Calculated properties

vacant O site near the junction of Al2O3 with the (001) surface of Si, bottom Si(001)/a-Al2O3 interface #2, 6.7 Å into the a-Al2O3, site bonded to 3 Al by DFT-HSE06 (remark: one site in one model) -> net magnetic moment (spin only) in charge state +2 0.00 μB, shortest distance between Al atoms on opposite sides of the vacancy, charge state +2 2.90 Å
a regular Ge-Ge bond with added NH near the interface of GeO2 on Ge(001), 1.1 Å into the Ge from interface 1 by DFT-HSE06 (remark: one site in one model) -> net magnetic moment (spin only) in charge state -2 0.00 μB
H_i in the interface region of HfO2 on In-terminated InAs(001), 4.7 Å into the amorphous HfO2 from interface 2, the lower cation-terminated (001) face of InAs against HfO2, bonded to 1 O at charge +1, bonded to 2 Hf at charge -1 by DFT-HSE06 (remark: one site in one model) -> net magnetic moment (spin only) in charge state 0 1 μB, d_min of the H atom (bond to Hf, q = 0) 2.163 Å, Q(H) from IAO analysis, charge state 0 0.04 e, largest Hirshfeld atomic magnetic moment, on H, in charge state 0 0.31 μB
V_Ga near the interface of SiO2 on polar Al0.25Ga0.75N surfaces, 1.2 Å inside Al0.25Ga0.75N from its N-polar (000-1) interface with SiO2 (interface 2), bonded to 4 N by DFT-HSE06 (remark: one site in one model) -> net magnetic moment (spin only) in charge state 0 1 μB, shortest distance between N atoms on opposite sides of the vacancy, charge state 0 1.16 Å, largest Hirshfeld atomic magnetic moment, on N, in charge state 0 0.53 μB
V_O near the orthorhombic HfO2(100)/amorphous SiO2 interface, depth 1.8 Å in o-HfO2 (from interface 1), 3-fold Hf-coordinated site by DFT-HSE06 (remark: one site in one model) -> net magnetic moment (spin only) in charge state +1 1 μB, shortest distance between Hf atoms on opposite sides of the vacancy, charge state +1 3.56 Å, largest Hirshfeld atomic magnetic moment, on Hf, in charge state +1 0.29 μB
V_C near the interface of SiO2 on the polar faces of 4H-SiC, model 3, distance 0.7 Å into the 4H-SiC layer from interface 2, 4H-SiC C-face (000-1) / SiO2, site with 4 bonds to Si by DFT-HSE06 (remark: one site in one model; the defect moves or rebonds away from this site) -> net magnetic moment (spin only) in charge state +2 0.00 μB, shortest distance between Si atoms on opposite sides of the vacancy, charge state +2 3.07 Å
Ag interstitial defect in hydrogenated amorphous silicon nitride with excess Si (SiN:H, 13 at.% H), charge state +1, averaged over cells by DFT-r2SCAN (remark: the glass is a bond-switching model) -> net spin moment at the initial site of the migration path 0.0 μB, nearest-neighbor distance of Ag in the initial state of migration 1.90 Å, deformation energy of the glass, initial site of the hop 0.32 eV
extra O atom at an interstitial site near the amorphous La2O3/amorphous SiO2 interface, interface 1, depth 3.2 Å into a-La2O3, CN(La) = 4 and CN(O) = 1 for charge +2, CN(La) = 4 for charge -2 by DFT-HSE06 (remark: one site in one model; the defect moves or rebonds away from this site) -> net magnetic moment (spin only) in charge state +1 1 μB, d_min of the O atom (bond to La, q = +1) 2.374 Å, Q(O) from IAO analysis, charge state +1 -0.61 e, largest Hirshfeld atomic magnetic moment, on O, in charge state +1 0.48 μB
an As vacancy with added S near the interface of Al2O3 on cation-terminated In0.5Ga0.5As(001), 2.0 Å into the In0.5Ga0.5As from interface 1, the upper cation-terminated (001) face of In0.5Ga0.5As against Al2O3 by DFT-HSE06 (remark: one site in one model) -> net magnetic moment (spin only) in charge state 0 1 μB, d_min of the S atom (bond to Ga, q = 0) 2.324 Å, Q(S) from IAO analysis, charge state 0 -0.31 e, largest Hirshfeld atomic magnetic moment, on In, in charge state 0 0.35 μB
V_O + F near the interface of a-Al2O3 on a-SiO2, 0.5 Å deep in a-SiO2, measured from interface 1 by DFT-HSE06 (remark: one site in one model) -> net magnetic moment (spin only) in charge state +1 0.00 μB, d_min of the F atom (bond to Si, q = +1) 1.566 Å, Q(F) from IAO analysis, charge state +1 -0.49 e
N_O defect near the interface of SiO2 with the polar faces of GaN, a-SiO2/GaN(000-1) N-face, interface 2, 1.2 Å into the a-SiO2, site bonded to 2 Si by DFT-HSE06 (remark: one site in one model) -> net magnetic moment (spin only) in charge state +3 0.00 μB, length of the shortest bond formed by the N atom, with N, in the +3 charge state 1.248 Å, Q(N) from IAO analysis, charge state +3 -0.27 e
P on Mo's site in free-standing monolayer 2H-MoS2 by DFT-HSE06 (remark: such sites, shapes and spins missed their lab check) -> total spin magnetization for charge state -1 0.0 μB, P–S bond length to the nearest neighbor (q = -1) 2.19 Å, Bader net charge on phosphorus in charge state -1 0.98 e
N_O near the a-HfO2/a-InGa3Zn2O8 interface, 2.3 Å from interface 1 in a-InGa3Zn2O8, coordinated by 2 Ga and 1 In by DFT-HSE06 (remark: one site in one model) -> net magnetic moment (spin only) in charge state -1 0.00 μB, d_min of the N atom (bond to Ga, q = -1) 1.844 Å, Q(N) from IAO analysis, charge state -1 -1.08 e
Si dangling bond (backed by two O and one Si) with added NH2 near the interface of SiO2 on Si0.75Ge0.25(110) strained to Si, 1.4 Å deep in a-SiO2, measured from interface 1 by DFT-HSE06 (remark: one site in one model) -> net magnetic moment (spin only) in charge state 0 0.00 μB
interstitial Zn near the interface of amorphous SiO2 on amorphous InGaZnO4 (model 2), 3.9 Å into the amorphous SiO2 from interface 2, bonded to 3 O at charge +2, unbonded at charge 0 by DFT-HSE06 (remark: one site in one model; its depth differs with its charge) -> net magnetic moment (spin only) in charge state +2 0.00 μB, d_min of the Zn atom (bond to O, q = +2) 1.811 Å, Q(Zn) from IAO analysis, charge state +2 1.52 e
a Se vacancy with added F near the interface of h-BN on monolayer WSe2, 1.6 Å into the monolayer WSe2 from interface 1 by HSE06+D3(BJ) (remark: one site in one model) -> net magnetic moment (spin only) in charge state +1 0.00 μB, d_min of the F atom (bond to W, q = +1) 2.225 Å, Q(F) from IAO analysis, charge state +1 -0.48 e